DFT results

According to r2SCAN+rVV10, the etch step (*O)GeF3 + HCl(g) → *OH + GeClF3(g) (HCl breaking the last Ge-O back bond; once the site has reacted with 2 HF; Ge in place of the reacting Si atom; the site also has a dative bond to *OH) on α-cristobalite SiO2(101) with 4.9 single silanols per nm² (1.63 nm² cell) has a highest occupied level of the slab (before the step, relative to vacuum) of -8.01 eV, a lowest unoccupied level of the slab (before the step, relative to vacuum) of -2.61 eV, a highest occupied level of the slab (after the step, with any gaseous product gone, relative to vacuum) of -8.06 eV and a lowest unoccupied level of the slab (after the step, with any gaseous product gone, relative to vacuum) of -1.61 eV.
According to r2SCAN+rVV10, a full inhibitor layer of (dimethylamino)dimethyl(octyl)silane (bound by SiMe2(nOct)(NMe2) + H* → SiC10H23* + C2H7N) on OH-terminated amorphous Al₂O₃ (7.2 OH nm⁻²) (surface cell area 1.11 nm², 2.7 molecules nm⁻²) (remark: one patch of a glass that a learned potential made; the slab has a lower form) has a highest occupied level of the slab (relative to vacuum) of -6.16 eV and a lowest unoccupied level of the slab (relative to vacuum) of -2.14 eV.
According to r2SCAN+rVV10, the reaction SiH2Br2(g) → SiH2Br* + Br* (dissociative adsorption) at two bonded surface atoms (bare Si and bare Si) on Si(110) with all other surface sites terminated by H (computational cell spanning 1.25 nm^2) (remark: its k-points omit Γ, so the gap may be too wide) has a highest occupied level of the slab (before the step, relative to vacuum) of -5.14 eV and a lowest unoccupied level of the slab (before the step, relative to vacuum) of -4.16 eV.
According to r2SCAN+rVV10, hydroxylated monoclinic HfO2(001), with 7.6 bridging OH per nm², after replacing 7.6 OH per nm² by F (1.05 nm² cell) has a highest occupied level of the slab (relative to vacuum) of -7.96 eV and a lowest unoccupied level of the slab (relative to vacuum) of -3.12 eV.